First-principles data

- Σ19 (532)[-111] symmetric tilt grain boundary in diamond-cubic Si: GGA-PBEsol (remark: from thin grains and few k-points, so it can be tenths of an eV off) highest occupied state energy referenced to the bulk valence-band maximum -0.11 eV, lowest unoccupied level with respect to the bulk conduction band bottom 0.19 eV